Computed values

At the SCAN level, LaLuNi2O6 in Imm2 (spins ferromagnetic) shows a DOS within ~0.2 eV of EF of 0.094 states/eV per atom, an electron spin polarization in an energy window around EF of 100 % and a max. atomic spin moment ms of 1.027 μ_B.
According to RPBE, MnFeCoAl in F-43m has a DOS within ~0.2 eV of EF of 1.007 states/eV per atom, a mean Fermi speed of 0.961 10⁵ m/s, an electron spin polarization in an energy window around EF of 96.39 % and a max. atomic spin moment ms of 2.514 μ_B.